First-principles data

the RPA on two polymorphs (on r2SCAN's orbitals) run on anti-CdI2-type dititanium oxide [P3̄m1, trigonal] finished: E_RPA − E_RPA(other polymorph) = -5 meV per atom
the RPA on two polymorphs (on r2SCAN's orbitals) run on Ge1 Hf1 Ni1 [Pnma, orthorhombic] finished: E_RPA − E_RPA(other polymorph) = 20 meV per atom
the RPA on two polymorphs (on r2SCAN's orbitals) run on magnesium metasilicate ilmenite finished: E_RPA − E_RPA(other polymorph) = 99 meV per atom
the RPA on two polymorphs (on r2SCAN's orbitals) run on L12 HfAl3 [Pm-3m] finished: E_RPA − E_RPA(other polymorph) = 33 meV per atom